compound & symmetry & method & remark & result \\
\hline
triclinic BaAsF5 & No. 2 & HSE & - & computed band gap 7.0 eV \\
tetragonal IrMo2V5 & No. 139 & r²SCAN & metallic, and in good metals electrons carry most of the heat & bulk over shear modulus 2.33; longitudinal sound speed 6.36 km/s; transverse sound speed 3.32 km/s; mean sound speed 3.72 km/s; Debye temperature 462 K; minimum lattice thermal conductivity 1.3 W/(m K) \\
orthorhombic Fe2SrPN & No. 63 & r²SCAN & - & mean Bader charge (Sr) 1.41 e; mean Bader charge (Fe) 0.68 e; mean Bader charge (P) -1.24 e; mean Bader charge (N) -1.52 e \\
tetragonal Hg2Rb3Cl5F2 & No. 139 & r²SCAN+rVV10 & - & field gradient Vzz (F) 8.78 ×10²¹ V/m²; field gradient's asymmetry (F) 0.00 \\